First-principles data

Cu7AgO4 (C2/m) by HSEsol (remark: doubtful: the cell and its end members may not have kept one structure) → formation energy referenced to the Cmcm phases of Cu2O and Ag2O 2.558 meV per atom